First-principles data

1. ZrSn3O8 (P3m1, #156): MACE-MPA-0 (machine-learned potential) E_f -1.86 eV/atom
2. YSc4N5 (R-3m, #166): PBEsol (remark: doubtful: it includes the strain energy of another functional's geometry) E_f -2.29 eV/atom
3. ZrWTi2N4 (P-3m1, #164): revTPSS (remark: doubtful: it includes the strain energy of another functional's geometry) E_f -1.16 eV/atom
4. PbCdZrTe4 (R3m, #160): LAK (remark: doubtful: it includes the strain energy of another functional's geometry) E_f -0.48 eV/atom
5. silver tellurite (C2/m, #12): PBE E_f -0.36 eV/atom
6. HfSiO4 (P-4m2): LAK (remark: doubtful: it includes the strain energy of another functional's geometry) E_f -2.88 eV/atom; vs measured: HfSiO4 (hafnon (zircon structure), I41/amd): formation enthalpy -3.5422 eV/atom (298 K, drop solution calorimetry)
7. MnNbBr6 (P-31m, #162): rev-vdW-DF2 E_f -1.07 eV/atom
8. TaW2Mo3C6 (P3m1, #156): r2SCAN E_f -0.23 eV/atom
9. Ag5Pb2O6 (P-31m): PBEsol (remark: doubtful: it includes the strain energy of another functional's geometry) E_f -0.48 eV/atom
10. Si5C4Ge (I-4m2): PBEsol E_f -0.01 eV/atom
11. NbWTe4, 2D slab: PBE E_f -0.16 eV/atom
12. Au4Cu (R-3m): PET-MAD-S 1.6 (machine-learned potential) E_f 0.00 eV/atom
13. Hf4ZrSe10 (P-3m1, #164): MACE-MPA-0+D3(BJ) (machine-learned potential) E_f -1.37 eV/atom
14. ScGaAl2Se6 (R3, #146): WC (remark: doubtful: it includes the strain energy of another functional's geometry) E_f -0.91 eV/atom
15. Hf4ZrN5 (Immm, #71): PET-MAD-S 1.6 (machine-learned potential) E_f -1.93 eV/atom
16. A15 Cr3Ge: PBE (remark: doubtful: it includes the strain energy of another functional's geometry) E_f -0.10 eV/atom
17. GaAlN2 (P3m1, #156): MACE-MPA-0 (machine-learned potential) E_f -0.99 eV/atom
18. Au3In4Sn (P4mm, #99): rev-vdW-DF2 (remark: doubtful: it includes the strain energy of another functional's geometry) E_f -0.05 eV/atom
19. Zn5S4Se (R3m, #160): r2SCAN (remark: doubtful: it includes the strain energy of another functional's geometry) E_f -0.94 eV/atom
20. LiCu6Cd (P4/mmm, #123): PBEsol E_f 0.03 eV/atom
21. Al3Ga3WO12 (R3, #146): PBE E_f -2.22 eV/atom
22. YScAlN3 (P3m1, #156): AM05 E_f -1.75 eV/atom
23. InAlN2 (R3m): PET-OMat-S (machine-learned potential) E_f -0.59 eV/atom
24. GdGaAl2O6 (Cm, #8): SevenNet-0+D3(BJ) (machine-learned potential) E_f -2.74 eV/atom
25. WVCN (P2/m): TPSS (remark: doubtful: it includes the strain energy of another functional's geometry) E_f -0.48 eV/atom
26. ReWMo2S8 (P-6m2, #187): optB88-vdW (remark: doubtful: it includes the strain energy of another functional's geometry) E_f -0.94 eV/atom
27. TiMoS4 (P-6m2, #187): LDA (remark: doubtful: it includes the strain energy of another functional's geometry) E_f -1.20 eV/atom
28. WMoO6 (P4mm, #99): rSCAN (remark: doubtful: it includes the strain energy of another functional's geometry) E_f -2.19 eV/atom
29. La2CoSnO6 (P4/mmm, #123): PBEsol E_f -2.36 eV/atom
30. SrGeS3 (R3m, #160): PET-MAD-S 1.6 (machine-learned potential) E_f -0.71 eV/atom
31. aluminum nitride (P-6m2, #187), started as P-6m2: PET-MAD-S 1.6 (machine-learned potential) (remark: doubtful: it includes the strain energy of another functional's geometry) E_f -1.14 eV/atom; vs measured: AlN (wurtzite, P63mc): formation enthalpy -318.4 kJ/mol (300 K)
32. Zr4Al2CN (P-3m1): optB88-vdW (remark: doubtful: it includes the strain energy of another functional's geometry) E_f -0.98 eV/atom